First-principles data

Zn4OTe3 (space group P-43m); r²SCAN; density 5.85 g cm⁻³; decomposition energy (negative if stable) 216 meV atom⁻¹; cohesive energy of the solid 2.56 eV per atom